{"compound": "CoPt₄Ni", "space_group": "#123", "system": "+2.25% uniaxial strain parallel to [100]", "method": "DFT-PBEsol", "DOS within ~0.2 eV of EF [states/eV per atom]": 1.239, "electron spin polarization in an energy window around EF [%]": -44.18, "max. atomic spin moment ms [Bohr magnetons]": 2.008, "strain energy [meV atom⁻¹]": 6.764, "uniaxial stress σ (positive in tension) [GPa]": 6.459}
{"compound": "Zr₂Se", "space_group": "#194", "system": "+1% (112̄0) biaxial strain", "method": "TM", "DOS within ~0.2 eV of EF [states/eV per atom]": 0.546, "strain energy [meV atom⁻¹]": 2.904, "average in-plane stress (σxx + σyy)/2 (tensile > 0) [GPa]": 2.146}
{"compound": "SrPt₃Cu₂", "space_group": "#191", "method": "DFT-PBEsol", "remark": "doubtful", "DOS within ~0.2 eV of EF [states/eV per atom]": 0.560}
{"compound": "Y₃Mg", "space_group": "#221", "method": "DFT-PBEsol", "DOS within ~0.2 eV of EF [states/eV per atom]": 1.662, "average Fermi velocity [10⁵ m/s]": 2.098, "polarization-averaged intraband plasma energy [eV]": 3.171, "direction-averaged ρλ [10⁻¹⁶ Ω m²]": 12.51}